H-containing P_C complex near the SiO2/4H-SiC(11-20) interface, 2.1 Å into the 4H-SiC from interface 1; HSE06 (remark: one site in one model); total spin moment in charge state -2 0.00 μ_B